First-principles data

(001)-oriented TiMnS4 surface (P2/m, no. 10), outermost layer 2 S, subsurface MnTi
functional: r2SCAN+rVV10
work of cleavage: 20.2 meV Å⁻²
directionally averaged tensile surface stress: 0.0 N/m

Pt (Fm-3m, no. 225)
functional: r2SCAN
formation energy per atom: 0.0 eV per atom

ZnY2S4 (Pnma, no. 62), Li_Zn
functional: DD-RSH-CAM
remark: further charges may be stable
(-/+) level relative to the valence band maximum: 0.59 eV
(-/+) level's depth below the conduction band minimum: 3.38 eV

(010)-oriented low-temperature Al11Mn4 surface, outermost layer Al, subsurface Al and, on the other side, outermost layer Mn, subsurface Al
functional: r2SCAN
surface energy averaged over both terminations: 1.65 J m⁻²
average isotropic surface stress (positive = tensile): 0.6 N/m